crystal	space group	case	functional	ionisation energy [eV]
CoAlO3	R-3	(0001) surface, 17.1 Å film	PBEsol	5.90